Calculated properties

Crystal  Case  Method  Remark  Result
amorphous indium gallium zinc oxide with an atomic ratio of In:Ga:Zn = 3:2:1  O atom (neighbours Ga at 1.90 Å (which has 5 O), Zn at 1.97 Å (4 O), In at 2.19 Å (6 O), In at 2.23 Å (6 O)), pristine structure from quench run 8  r2SCAN meta-GGA  not checked against measurements; a learned potential made the glass  O 1s XPS binding energy shift (initial-state approximation) referenced to the mean of all O sites in the defect-free film 0.40 eV
non-crystalline InGaZnO4 formed by cooling at 3 kelvin per picosecond  O atom (bonded to 2 In and 2 Ga; 3.34 Å from the defect) at an O vacancy (charge 0; the missing O was bonded to 1 In, 1 Ga and 1 Zn; nearest metals Ga at 1.6 Å, Zn at 1.6 Å, In at 1.9 Å, Ga at 3.5 Å and Ga at 3.6 Å)  r2SCAN meta-GGA  not checked against measurements; a learned potential made the glass; with the core hole its sign may differ  O 1s XPS binding energy shift (initial-state approximation) referenced to the mean of all O sites in the defect-free film 0.73 eV; O 1s binding energy shift without final-state effects, relative to the same atom in the absence of the defect 0.01 eV
amorphous In-Ga-Zn oxide (In:Ga:Zn = 4:1:1)  O atom (bonded to 4 In; 3.60 Å from the defect) at an O vacancy holding one H (charge -1; as H on metal; the missing O was bonded to 4 In; nearest metals In at 1.9 Å, In at 1.9 Å, In at 2.2 Å, In at 2.7 Å and In at 3.9 Å)  r2SCAN meta-GGA  not checked against measurements; a learned potential made the glass; it may ionize in a larger cell; metals trap two of the electrons, and in HSE06 such forms are almost never as stable as charge +1; without the cell's charged background, about 0.2 eV higher per unit of positive charge; with the core hole its sign may differ  O 1s XPS binding energy shift (initial-state approximation) referenced to the mean of all O sites in the defect-free film -0.39 eV; O 1s binding energy shift without final-state effects, relative to the same atom in the absence of the defect -0.26 eV
a-Ga2O3  O atom (bonded to 3 Ga; 3.10 Å from the defect) at interstitial H (charge +1; as a hydroxyl; nearest metals Ga at 2.4 Å, Ga at 2.4 Å, Ga at 2.8 Å, Ga at 3.0 Å and Ga at 3.3 Å)  r2SCAN meta-GGA  not checked against measurements; a learned potential made the glass; without the cell's charged background, about 0.2 eV higher per unit of positive charge; with the core hole its sign may differ  O 1s XPS binding energy shift (initial-state approximation) referenced to the mean of all O sites in the defect-free film 0.07 eV; O 1s binding energy shift without final-state effects, relative to the same atom in the absence of the defect 0.09 eV
non-crystalline In-Ga oxide of metal composition In:Ga = 1:1  O atom (bonded to 2 In and 1 Ga; 3.80 Å from the defect) at an O vacancy (charge 0; the missing O was bonded to 2 In and 2 Ga; nearest metals In at 2.0 Å, Ga at 2.0 Å, Ga at 2.4 Å, In at 2.9 Å and In at 3.4 Å)  r2SCAN meta-GGA  not checked against measurements; a learned potential made the glass; with the core hole its sign may differ  O 1s XPS binding energy shift (initial-state approximation) referenced to the mean of all O sites in the defect-free film 0.19 eV; O 1s binding energy shift without final-state effects, relative to the same atom in the absence of the defect -0.06 eV
non-crystalline Ga-Zn oxide of metal composition Ga:Zn = 2:1  O atom (bonded to 3 Ga; 3.07 Å from the defect) at an O vacancy (charge +2; the missing O was bonded to 2 Ga and 1 Zn; nearest metals Zn at 2.2 Å, Ga at 2.7 Å, Ga at 3.3 Å, Ga at 3.5 Å and Zn at 3.5 Å)  r2SCAN meta-GGA  not checked against measurements; a learned potential made the glass; without the cell's charged background, about 0.2 eV higher per unit of positive charge; with the core hole its sign may differ  O 1s XPS binding energy shift (initial-state approximation) referenced to the mean of all O sites in the defect-free film 0.30 eV; O 1s binding energy shift without final-state effects, relative to the same atom in the absence of the defect -0.27 eV
amorphous In-Ga-Zn oxide (In:Ga:Zn = 2:3:1)  O atom (bonded to 3 In and 1 Zn; 3.96 Å from the defect) at an O vacancy (charge +2; the missing O was bonded to 3 In and 1 Ga; nearest metals In at 2.4 Å, In at 2.4 Å, In at 2.5 Å, Ga at 2.6 Å and Ga at 2.6 Å)  r2SCAN meta-GGA  not checked against measurements; a learned potential made the glass; includes a lasting rearrangement of the glass; without the cell's charged background, about 0.2 eV higher per unit of positive charge; with the core hole its sign may differ  O 1s XPS binding energy shift (initial-state approximation) referenced to the mean of all O sites in the defect-free film 0.78 eV; O 1s binding energy shift without final-state effects, relative to the same atom in the absence of the defect 0.45 eV
amorphous In-Zn oxide (In:Zn = 5:1)  O atom (bonded to 4 In; to 3 In without the defect; 3.68 Å from the defect) at an O vacancy with one H 2.8 Å away (charge -1; as H on metal; the missing O was bonded to 3 In; the metals nearest to the vacant site are In at 1.5 Å, In at 1.9 Å, In at 2.3 Å, In at 2.8 Å and In at 3.4 Å)  r2SCAN meta-GGA  not checked against measurements; a learned potential made the glass; metals trap two of the electrons, and in HSE06 such forms are almost never as stable as charge +1; without the cell's charged background, about 0.2 eV higher per unit of positive charge; with the core hole its sign may differ  O 1s XPS binding energy shift (initial-state approximation) referenced to the mean of all O sites in the defect-free film -0.01 eV; O 1s binding energy shift without final-state effects, relative to the same atom in the absence of the defect -0.01 eV
amorphous indium gallium zinc oxide with an atomic ratio of In:Ga:Zn = 1:2:1  O atom (bonded to 3 Ga; 3.88 Å from the defect) at an O vacancy holding two H (charge +2; as one H on metal and a hydroxyl; the missing O was bonded to 2 In, 1 Ga and 1 Zn; nearest metals Zn at 2.0 Å, In at 2.2 Å, In at 2.3 Å, Ga at 2.5 Å and In at 3.4 Å)  r2SCAN meta-GGA  not checked against measurements; a learned potential made the glass; without the cell's charged background, about 0.2 eV higher per unit of positive charge; with the core hole its sign may differ  O 1s XPS binding energy shift (initial-state approximation) referenced to the mean of all O sites in the defect-free film 0.67 eV; O 1s binding energy shift without final-state effects, relative to the same atom in the absence of the defect 0.13 eV
amorphous In-Ga-Zn oxide (In:Ga:Zn = 3:1:1)  O atom (bonded to 3 In; to 3 In and 1 Ga without the defect; 3.40 Å from the defect) at interstitial H (charge +1; as a hydroxyl; nearest metals In at 2.4 Å, Zn at 2.6 Å, In at 2.6 Å, In at 2.9 Å and Ga at 3.0 Å)  r2SCAN meta-GGA  not checked against measurements; a learned potential made the glass; without the cell's charged background, about 0.2 eV higher per unit of positive charge; with the core hole its sign may differ  O 1s XPS binding energy shift (initial-state approximation) referenced to the mean of all O sites in the defect-free film 0.12 eV; O 1s binding energy shift without final-state effects, relative to the same atom in the absence of the defect -0.03 eV
amorphous indium gallium zinc oxide with an atomic ratio of In:Ga:Zn = 1:4:1  O atom (bonded to 3 Ga; 2.81 Å from the defect) at an O vacancy with one H 2.6 Å away (charge -1; as H on metal; the missing O was bonded to 1 In and 2 Ga; the metals nearest to the vacant site are Ga at 1.4 Å, In at 1.9 Å, Ga at 2.1 Å, Zn at 3.1 Å and Ga at 3.4 Å)  r2SCAN meta-GGA  not checked against measurements; a learned potential made the glass; metals trap two of the electrons, and in HSE06 such forms are almost never as stable as charge +1; without the cell's charged background, about 0.2 eV higher per unit of positive charge; with the core hole its sign may differ  O 1s XPS binding energy shift (initial-state approximation) referenced to the mean of all O sites in the defect-free film -0.65 eV; O 1s binding energy shift without final-state effects, relative to the same atom in the absence of the defect 0.10 eV
non-crystalline Ga-Zn oxide of metal composition Ga:Zn = 5:1  O atom (bonded to 4 Ga; to 3 Ga without the defect; 2.94 Å from the defect) at an O vacancy with one H 2.9 Å away (charge -1; as H on metal; the missing O was bonded to 3 Ga; the metals nearest to the vacant site are Ga at 1.6 Å, Ga at 1.6 Å, Ga at 2.1 Å, Ga at 3.4 Å and Ga at 3.4 Å)  r2SCAN meta-GGA  not checked against measurements; a learned potential made the glass; metals trap two of the electrons; without the cell's charged background, about 0.2 eV higher per unit of positive charge; with the core hole its sign may differ  O 1s XPS binding energy shift (initial-state approximation) referenced to the mean of all O sites in the defect-free film -0.29 eV; O 1s binding energy shift without final-state effects, relative to the same atom in the absence of the defect 0.29 eV
non-crystalline In-Ga oxide of metal composition In:Ga = 3:1  O atom (bonded to 4 In; 3.30 Å from the defect) at an O vacancy (charge 0; the missing O was bonded to 3 In and 1 Ga; nearest metals In at 1.5 Å, In at 2.4 Å, Ga at 2.5 Å, In at 2.6 Å and In at 2.8 Å)  r2SCAN meta-GGA  not checked against measurements; a learned potential made the glass; it may ionize in a larger cell; includes a lasting rearrangement of the glass; with the core hole its sign may differ  O 1s XPS binding energy shift (initial-state approximation) referenced to the mean of all O sites in the defect-free film 0.20 eV; O 1s binding energy shift without final-state effects, relative to the same atom in the absence of the defect -0.16 eV
non-crystalline In-Zn oxide of metal composition In:Zn = 1:3  O atom (bonded to 2 In and 2 Zn; 3.15 Å from the defect) (the higher in shift of 2 such) at an O vacancy holding one H (charge -1; as H on metal; the missing O was bonded to 2 In and 1 Zn; nearest metals Zn at 1.9 Å, In at 2.1 Å, In at 2.2 Å, Zn at 2.6 Å and Zn at 2.9 Å)  r2SCAN meta-GGA  not checked against measurements; a learned potential made the glass; it may ionize in a larger cell; metals trap two of the electrons, and in HSE06 such forms are almost never as stable as charge +1; without the cell's charged background, about 0.2 eV higher per unit of positive charge; with the core hole its sign may differ  O 1s XPS binding energy shift (initial-state approximation) referenced to the mean of all O sites in the defect-free film 0.26 eV; O 1s binding energy shift without final-state effects, relative to the same atom in the absence of the defect 0.04 eV
non-crystalline Ga-Zn oxide of metal composition Ga:Zn = 1:2  O atom (bonded to 4 Zn; 3.03 Å from the defect) at interstitial H (charge -1; as H on metal; nearest metals Zn at 1.7 Å, Ga at 1.7 Å, Zn at 2.7 Å, Zn at 3.0 Å and Zn at 3.1 Å)  r2SCAN meta-GGA  not checked against measurements; a learned potential made the glass; usually not the lowest form at this charge; without the cell's charged background, about 0.2 eV higher per unit of positive charge; with the core hole its sign may differ  O 1s XPS binding energy shift (initial-state approximation) referenced to the mean of all O sites in the defect-free film -0.42 eV; O 1s binding energy shift without final-state effects, relative to the same atom in the absence of the defect 0.38 eV
amorphous indium gallium zinc oxide with an atomic ratio of In:Ga:Zn = 1:1:2  O atom (bonded to 1 Ga and 3 Zn; 3.41 Å from the defect) at an O vacancy holding one H (charge -1; as H on metal; the missing O was bonded to 2 Ga and 1 Zn; nearest metals Ga at 1.5 Å, Ga at 1.7 Å, Zn at 2.1 Å, Zn at 3.2 Å and Zn at 3.4 Å)  r2SCAN meta-GGA  not checked against measurements; a learned potential made the glass; metals trap two of the electrons, and in HSE06 such forms are almost never as stable as charge +1; without the cell's charged background, about 0.2 eV higher per unit of positive charge; with the core hole its sign may differ  O 1s XPS binding energy shift (initial-state approximation) referenced to the mean of all O sites in the defect-free film 0.01 eV; O 1s binding energy shift without final-state effects, relative to the same atom in the absence of the defect -0.28 eV
amorphous In-Zn oxide (In:Zn = 1:2)  O atom (bonded to 1 In and 3 Zn; 2.65 Å from the defect) at an O vacancy with one H 2.9 Å away (charge -1; as H on metal; the missing O was bonded to 4 Zn; the metals nearest to the vacant site are Zn at 1.5 Å, Zn at 1.6 Å, Zn at 1.8 Å, Zn at 2.3 Å and Zn at 3.2 Å)  r2SCAN meta-GGA  not checked against measurements; a learned potential made the glass; it may ionize in a larger cell; metals trap two of the electrons, and in HSE06 such forms are almost never as stable as charge +1; without the cell's charged background, about 0.2 eV higher per unit of positive charge; with the core hole its sign may differ  O 1s XPS binding energy shift (initial-state approximation) referenced to the mean of all O sites in the defect-free film -0.24 eV; O 1s binding energy shift without final-state effects, relative to the same atom in the absence of the defect -0.12 eV
non-crystalline Ga-Zn oxide of metal composition Ga:Zn = 1:1  O atom (bonded to 2 Ga and 1 Zn; 2.59 Å from the defect) at interstitial H (charge -1; as H on metal; nearest metals Zn at 1.6 Å, Zn at 1.6 Å, Ga at 2.7 Å, Ga at 3.0 Å and Ga at 3.4 Å)  r2SCAN meta-GGA  not checked against measurements; a learned potential made the glass; usually not the lowest form at this charge; includes a lasting rearrangement of the glass; without the cell's charged background, about 0.2 eV higher per unit of positive charge; with the core hole its sign may differ  O 1s XPS binding energy shift (initial-state approximation) referenced to the mean of all O sites in the defect-free film -0.01 eV; O 1s binding energy shift without final-state effects, relative to the same atom in the absence of the defect -0.12 eV
amorphous indium gallium zinc oxide with an atomic ratio of In:Ga:Zn = 5:1:6  O atom (bonded to 2 In and 1 Zn; 3.57 Å from the defect) at an O vacancy (charge +2; the missing O was bonded to 1 In and 3 Zn; nearest metals Zn at 2.2 Å, In at 2.3 Å, Zn at 2.3 Å, Zn at 2.9 Å and Zn at 3.7 Å)  r2SCAN meta-GGA  not checked against measurements; a learned potential made the glass; includes a lasting rearrangement of the glass; without the cell's charged background, about 0.2 eV higher per unit of positive charge; with the core hole its sign may differ  O 1s XPS binding energy shift (initial-state approximation) referenced to the mean of all O sites in the defect-free film 0.30 eV; O 1s binding energy shift without final-state effects, relative to the same atom in the absence of the defect 0.35 eV
non-crystalline Ga-Zn oxide of metal composition Ga:Zn = 1:5  O atom (bonded to 1 Ga and 2 Zn; 2.54 Å from the defect) at interstitial H (charge -1; as H on metal; nearest metals Zn at 1.6 Å, Zn at 1.7 Å, Zn at 2.8 Å, Zn at 3.1 Å and Zn at 3.2 Å)  r2SCAN meta-GGA  not checked against measurements; a learned potential made the glass; usually not the lowest form at this charge; includes a lasting rearrangement of the glass; without the cell's charged background, about 0.2 eV higher per unit of positive charge; with the core hole its sign may differ  O 1s XPS binding energy shift (initial-state approximation) referenced to the mean of all O sites in the defect-free film -0.25 eV; O 1s binding energy shift without final-state effects, relative to the same atom in the absence of the defect -0.07 eV
amorphous indium gallium zinc oxide with an atomic ratio of In:Ga:Zn = 2:1:2  O atom (bonded to 2 In and 1 Ga; 3.16 Å from the defect) at an O vacancy (charge +2; the missing O was bonded to 1 In, 1 Ga and 1 Zn; nearest metals Ga at 1.9 Å, Zn at 2.0 Å, In at 2.6 Å, Ga at 3.3 Å and Ga at 3.3 Å)  r2SCAN meta-GGA  not checked against measurements; a learned potential made the glass; includes a lasting rearrangement of the glass; without the cell's charged background, about 0.2 eV higher per unit of positive charge; with the core hole its sign may differ  O 1s XPS binding energy shift (initial-state approximation) referenced to the mean of all O sites in the defect-free film 0.22 eV; O 1s binding energy shift without final-state effects, relative to the same atom in the absence of the defect 0.23 eV
amorphous indium gallium zinc oxide with an atomic ratio of In:Ga:Zn = 2:1:3  O atom (bonded to 1 In and 3 Zn; 2.68 Å from the defect) at an O vacancy with one H 2.2 Å away (charge -1; as H on metal; the missing O was bonded to 1 Ga and 2 Zn; the metals nearest to the vacant site are In at 1.6 Å, In at 1.8 Å, Ga at 2.5 Å, Zn at 2.6 Å and Zn at 3.2 Å)  r2SCAN meta-GGA  not checked against measurements; a learned potential made the glass; the structure isn't a minimum in HSE06; metals trap two of the electrons, and in HSE06 such forms are almost never as stable as charge +1; includes a lasting rearrangement of the glass; without the cell's charged background, about 0.2 eV higher per unit of positive charge; with the core hole its sign may differ  O 1s XPS binding energy shift (initial-state approximation) referenced to the mean of all O sites in the defect-free film 0.06 eV; O 1s binding energy shift without final-state effects, relative to the same atom in the absence of the defect 0.13 eV
non-crystalline In-Ga oxide of metal composition In:Ga = 2:1  O atom (bonded to 1 In and 2 Ga; 2.93 Å from the defect) at an O vacancy with one H 4.4 Å away (charge +1; as H on metal; the missing O was bonded to 1 In and 2 Ga; the metals nearest to the vacant site are Ga at 2.1 Å, Ga at 2.5 Å, In at 2.7 Å, In at 3.1 Å and Ga at 3.2 Å)  r2SCAN meta-GGA  not checked against measurements; a learned potential made the glass; without the cell's charged background, about 0.2 eV higher per unit of positive charge; with the core hole its sign may differ  O 1s XPS binding energy shift (initial-state approximation) referenced to the mean of all O sites in the defect-free film 0.55 eV; O 1s binding energy shift without final-state effects, relative to the same atom in the absence of the defect 0.11 eV
non-crystalline In-Ga oxide of metal composition In:Ga = 1:5  O atom (bonded to 3 Ga; 3.29 Å from the defect) at an O vacancy holding one H (charge -1; as H on metal; the missing O was bonded to 3 Ga; nearest metals Ga at 1.8 Å, Ga at 1.8 Å, Ga at 2.0 Å, Ga at 3.3 Å and Ga at 3.6 Å)  r2SCAN meta-GGA  not checked against measurements; a learned potential made the glass; metals trap two of the electrons, and in HSE06 such forms are almost never as stable as charge +1; without the cell's charged background, about 0.2 eV higher per unit of positive charge; with the core hole its sign may differ  O 1s XPS binding energy shift (initial-state approximation) referenced to the mean of all O sites in the defect-free film -0.21 eV; O 1s binding energy shift without final-state effects, relative to the same atom in the absence of the defect -0.29 eV